{"compound": "Ge at the symmetric Σ17 [001] tilt grain boundary with (530) boundary plane in bcc Mo", "system": "Mo-site substitution at the site of greatest compression, GB area per solute 0.87 nm²", "method": "DFT (r2SCAN)", "remark": "this method missed its lab check", "segregation energy relative to a substitutional site in bulk Mo (negative = favorable segregation) [eV]": -0.50}